Simulation summary

[r²SCAN+U] Zn2Mo3O8 (P63mc, no. 186): bulk modulus B0 = 191 GPa
[r²SCAN+rVV10] PdAsS (P213, no. 198): bulk modulus B0 = 116 GPa
[DFT-r2SCAN] CuZn8Ta15N32 (C2, no. 5): bulk modulus B0 = 191 GPa
[DFT-r2SCAN] CeSiO (R-3m, no. 166): bulk modulus B0 = 79 GPa
[DFT-r2SCAN] PdZr7Ge8O32 (C2, no. 5): bulk modulus B0 = 211 GPa
[DFT-r2SCAN] BaCdS2 (Pnma, no. 62): bulk modulus B0 = 32 GPa
[DFT-r2SCAN] MnCo5Al6 (P4/mmm, no. 123): bulk modulus B0 = 155 GPa
[DFT-r2SCAN] Ce2Mo2C3 (C2/m): bulk modulus B0 = 146 GPa
[DFT-r2SCAN] BaPt6B4 (P-3m1, no. 164): bulk modulus B0 = 178 GPa
[DFT-r2SCAN] Zr2FeGa8 (P4/mmm, no. 123): bulk modulus B0 = 103 GPa
[DFT-r2SCAN] Cs4ZnP2 (R-3m, no. 166): bulk modulus B0 = 14 GPa
[r²SCAN+rVV10] Mg3O(OH)4 (P-3m1, no. 164): bulk modulus B0 = 67 GPa